Calculated properties

ScSi contact to BP(110) by r2SCAN with HSE06 band edges (remark: this method failed a lab check: a barrier's change between two contacts on one III–V crystal; this method failed a lab check: a barrier's change between two nitrides or other such compounds on Si or Ge) => n-type Schottky barrier 1.35 eV, p-type Schottky barrier 0.597 eV
NaI(100)/RbLaSe2(10-14) stack by r2SCAN+rVV10 => W_sep 0.524 J m⁻², minimum distance across the interface d_min 2.95 Å, interfacial dipole energy 0.408 eV
P-6m2 WN(10-10) on Fm-3m CaTe(100) by r2SCAN+rVV10 with HSE06 band edges (remark: this method failed a lab check: a barrier's change between two metals on one substrate) => n-type Schottky barrier 1.70 eV, p-type Schottky barrier 0.326 eV
TiN(100)/CaMg2N2(0001) stack by r2SCAN+rVV10 (remark: this method failed a lab check: work of separation) => W_sep 1.30 J m⁻²
Hf3Pt/amorphous HfO2 by r2SCAN with HSE06 band edges (remark: a learned potential made the glass; doubtful) => p-type Schottky barrier 4.47 eV
SnO2(100)/CdTe(110) stack by r2SCAN+rVV10 => W_sep 0.733 J m⁻², minimum distance across the interface d_min 2.23 Å, interfacial dipole energy 1.16 eV
BiInHf2O8 in No. 3 by r²SCAN => ΔE_f -2.52 eV per atom
P63/mmc BN(0001) on R3m MoS2(0001) by r2SCAN+rVV10 => W_sep 0.368 J m⁻², minimum distance across the interface d_min 3.32 Å, interfacial dipole energy -0.207 eV
Cu(As) alloy at 550 K by r²SCAN => ΔG_seg (bulk → GB) -0.622 eV, segregation energy at the most favorable site -0.862 eV, solute misfit volume 5.12 Å³
1L-ZrNBr/1L-MoO3 by r2SCAN+rVV10 with HSE06 band edges (remark: unreliable, as it has next to no gap; this method failed a lab check: barrier for holes) => valence-band offset (bottom layer minus the top layer) -2.40 eV
Os(0001)–rock salt-type TaN(110) interface by r2SCAN+rVV10 => interface distance d_int 2.14 Å
La2Th2O7 in No. 166, partner: Al(001), face: (0 0 1) by r²SCAN => W_adh with Al(001) (DFT, r²SCAN) 0.82 J m⁻², wetting ratio with the aluminum (001) surface calculated using the r²SCAN meta-GGA 0.38
NaSc26Bi13 in No. 139 by r2SCAN+rVV10 (remark: the magnetic order is undecided) => magnetic moment per atom 0.25 μB per atom
Sc3P in No. 62, (201)-oriented surface by r²SCAN => E_surf 1.54 J m⁻²
Ta5N6(10-12)/tetragonal GeO2(101) stack, lattice match 2 by r2SCAN+rVV10 => minimum distance across the interface d_min 1.99 Å, interfacial dipole energy -1.64 eV
trigonal SiO2(10-10) on a Mg2PN3(100) substrate by r2SCAN+rVV10 with HSE06 band edges => valence-band offset (film minus the substrate) -3.43 eV, conduction-band offset (film minus the substrate) -0.720 eV
ZnSe(110)/Ba3As14(010) stack, lattice match 2 by r2SCAN+rVV10 => W_sep 0.535 J m⁻², minimum distance across the interface d_min 2.49 Å, interfacial dipole energy 0.482 eV
YNi2Si2 in I4/mmm by r²SCAN => −ΔE for reaction with Mg(s) 0.00 eV per Mg atom, first-step mass gain due to Mg uptake 0.0 %
Au(111) contact to cubic ZnS(110), lattice match 2 by r2SCAN+rVV10 with HSE06 band edges (remark: this method failed a lab check: a barrier's change between two metals on one substrate) => n-type Schottky barrier 1.75 eV, p-type Schottky barrier 1.65 eV [expt.: Au on ZnS (β): Schottky barrier for electrons 2.1 eV (n-type)]
Cmcm ScGe(001) on Imma BaAg2(011) by r2SCAN+rVV10 => W_sep 1.08 J m⁻², minimum distance across the interface d_min 2.54 Å, contact potential difference Φ(film) − Φ(substrate) 1.31 eV
NiAs contact to ZnS(110) by r²SCAN => specific interfacial energy 1.20 J m⁻²
CaZrO3(100) on a CuInS2(110) substrate by r2SCAN+rVV10 with HSE06 band edges => valence-band offset (film minus the substrate) -2.23 eV, conduction-band offset (film minus the substrate) 2.21 eV
R-3c TeO3(0001) on R-3c Ga2O3(0001) by r2SCAN+rVV10 => W_sep 2.77 J m⁻², minimum distance across the interface d_min 1.84 Å, interfacial dipole energy -0.254 eV
Au/amorphous HfO2 by r²SCAN (remark: a learned potential made the glass; this method failed a lab check: effective work function on HfO₂) => eWF 4.92 eV